Calculated properties

When HfPd2Pt (P4/mmm) is calculated with HSE06, the c33 is 317.5 GPa, the c44 is 121.0 GPa, the Voigt-Reuss-Hill Poisson ratio ν_VRH is 0.287, the aggregate compressional wave velocity VP is 4.776 km/s, the transverse sound velocity vt of the polycrystalline aggregate is 2.611 km/s and the Debye temperature (elastic) is 345.0 K. We ran HSE12s on LaP2Y (P4/mmm) and found that its c33 is 190.7 GPa, its c44 is 45.61 GPa, its Voigt-Reuss-Hill Poisson ratio ν_VRH is 0.221, its aggregate compressional wave velocity VP is 5.787 km/s, its transverse sound velocity vt of the polycrystalline aggregate is 3.465 km/s and its Debye temperature (elastic) is 388.6 K. We ran BEEF-vdW on Cu2LaZn2 (I4/mmm) and found that its c33 is 80.61 GPa, its c44 is 28.84 GPa, its Voigt-Reuss-Hill Poisson ratio ν_VRH is 0.408, its aggregate compressional wave velocity VP is 3.527 km/s, its transverse sound velocity vt of the polycrystalline aggregate is 1.391 km/s and its Debye temperature (elastic) is 175.5 K. We ran PBEsol on BaCuSn3 (I4mm) and found that its c33 is 90.39 GPa, its c44 is 31.78 GPa, its orientationally averaged unscreened plasma frequency is 4.611 eV, its ωp (basal plane) is 5.443 eV, its bare c-axis plasma frequency ωp,c is 2.126 eV and its mean ρ0 × λ over crystal directions is 22.12 10⁻¹⁶ Ω m². We ran PBEsol on HfN4NbW2 (P3m1) and found that its c33 is 566.5 GPa, its c44 is 89.32 GPa, its Voigt-Reuss-Hill Poisson ratio ν_VRH is 0.324, its aggregate compressional wave velocity VP is 6.156 km/s, its transverse sound velocity vt of the polycrystalline aggregate is 3.144 km/s and its Debye temperature (elastic) is 479.8 K. When AuNaORb2 (P4/mmm) is calculated with SOGGA11, the c33 is 30.82 GPa, the c44 is 7.51 GPa, the Voigt-Reuss-Hill Poisson ratio ν_VRH is 0.213, the aggregate compressional wave velocity VP is 2.314 km/s, the transverse sound velocity vt of the polycrystalline aggregate is 1.397 km/s and the Debye temperature (elastic) is 134.7 K. When CN2NbZr2 (I4mm) is calculated with PBEsol, the c33 is 591.7 GPa, the c44 is 134.9 GPa, the orientationally averaged unscreened plasma frequency is 6.585 eV, the ωp (basal plane) is 7.552 eV, the bare c-axis plasma frequency ωp,c is 4.002 eV and the mean ρ0 × λ over crystal directions is 8.995 10⁻¹⁶ Ω m². We ran PBEsol on InTi5 (P4/mmm) and found that its c33 is 158.4 GPa, its c44 is 66.80 GPa, its orientationally averaged unscreened plasma frequency is 3.174 eV, its ωp (basal plane) is 3.787 eV, its bare c-axis plasma frequency ωp,c is 1.243 eV and its mean ρ0 × λ over crystal directions is 12.70 10⁻¹⁶ Ω m². We ran PBEsol on Na2SnF6 (P-31m) and found that its c33 is 67.91 GPa, its c44 is 31.98 GPa, its Voigt-Reuss-Hill Poisson ratio ν_VRH is 0.274, its aggregate compressional wave velocity VP is 4.410 km/s, its transverse sound velocity vt of the polycrystalline aggregate is 2.459 km/s and its Debye temperature (elastic) is 339.8 K. We ran PBEsol on Sc3GaC (P63/mmc) and found that its c33 is 115.5 GPa, its c44 is 26.31 GPa, its Voigt-Reuss-Hill Poisson ratio ν_VRH is 0.245, its aggregate compressional wave velocity VP is 5.736 km/s, its transverse sound velocity vt of the polycrystalline aggregate is 3.332 km/s and its Debye temperature (elastic) is 424.2 K. When C4GeHf2Ti (P3m1) is calculated with PBEsol, the c33 is 211.6 GPa, the c44 is 41.83 GPa, the Voigt-Reuss-Hill Poisson ratio ν_VRH is 0.362, the aggregate compressional wave velocity VP is 5.375 km/s, the transverse sound velocity vt of the polycrystalline aggregate is 2.503 km/s and the Debye temperature (elastic) is 347.8 K. We ran r2SCAN on Pt9Al2Sn (P-3m1) and found that its c33 is 374.9 GPa, its c44 is 85.27 GPa, its Voigt-Reuss-Hill Poisson ratio ν_VRH is 0.330, its aggregate compressional wave velocity VP is 4.547 km/s, its transverse sound velocity vt of the polycrystalline aggregate is 2.289 km/s and its Debye temperature (elastic) is 308.2 K. We ran PBEsol on Ge2SiTi3Zr3 (P-62m) and found that its c33 is 194.5 GPa, its c44 is 104.9 GPa, its Voigt-Reuss-Hill Poisson ratio ν_VRH is 0.251, its aggregate compressional wave velocity VP is 6.407 km/s, its transverse sound velocity vt of the polycrystalline aggregate is 3.696 km/s and its Debye temperature (elastic) is 470.7 K. When Pt2ScZn3 (P6/mmm) is calculated with PBEsol, the c33 is 290.8 GPa, the c44 is 50.25 GPa, the Voigt-Reuss-Hill Poisson ratio ν_VRH is 0.338, the aggregate compressional wave velocity VP is 4.476 km/s, the transverse sound velocity vt of the polycrystalline aggregate is 2.212 km/s and the Debye temperature (elastic) is 294.2 K. We ran PBEsol on NaNbSe2 (P6_3/mmc) and found that its c33 is 114.4 GPa, its c44 is 37.20 GPa, its Voigt-Reuss-Hill Poisson ratio ν_VRH is 0.240, its aggregate compressional wave velocity VP is 4.688 km/s, its transverse sound velocity vt of the polycrystalline aggregate is 2.743 km/s and its Debye temperature (elastic) is 333.7 K. We ran vdW-DF-C09 on Cu2InLaO4 (P-3m1) and found that its c33 is 240.0 GPa, its c44 is 7.72 GPa, its Voigt-Reuss-Hill Poisson ratio ν_VRH is 0.412, its aggregate compressional wave velocity VP is 5.030 km/s, its transverse sound velocity vt of the polycrystalline aggregate is 1.944 km/s and its Debye temperature (elastic) is 260.0 K.